Calculated properties

Task: estimate the HSE06 on r2SCAN geometries result for an O atom (bonded to 1 Ga and 3 Zn at 1.88 to 2.13 Å) in melt-quenched amorphous InGaZnO<sub>4</sub> (quench rate 3 K/ps) (defect-free quenched configuration #1) (remark: such values missed their lab check; a learned potential made the glass).
Answer: ¹⁷O quadrupolar coupling constant C_Q 2.30 MHz